Simulation summary

GeO12Si3Zn4 (space group P-1)
functional: HSE06
atomic volume: 8.5 A^3/atom

ordered W0.75Mo0.25S2 (space group Imm2), at 4 GPa
functional: r²SCAN+D3(BJ)
remark: doubtful
electron band mass: 0.52 m0

Ba2BiCl (space group R-3m)
functional: PBEsol
θD from elastic constants: 144.9 K

B2 CaTe
functional: MS-B86bl
heat of formation: -1.38 eV/atom
experiment: CaTe (Fm-3m): formation enthalpy -272.1 kJ/mol

L10 FeNi (space group P4/mmm)
functional: LDA
density of states within about 0.2 eV of the Fermi energy: 0.828 states/eV per atom
Fermi velocity averaged over the Fermi surface: 3.629 10⁵ m/s
spin polarisation near the Fermi level: 1.94 %
maximum atom-resolved spin moment: 2.264 Bohr magnetons
experiment: Fe0.5Ni0.5 (alloy, Fm-3m): ordered moment 2.54 μB (single crystal, for Fe, 300 K, disordered, neutron scattering)

NdCuSn3 (space group I4mm)
functional: WC
remark: not the ground state
magnetic moment: 0.75 μB per atom

TlHCl2 (space group P21/m)
functional: rev-vdW-DF2
lowest zone-center optical phonon frequency (negative if imaginary): 20.79 1/cm

FHLa2Te2 (space group P-6m2)
functional: PBEsol
heat of formation: -2.03 eV/atom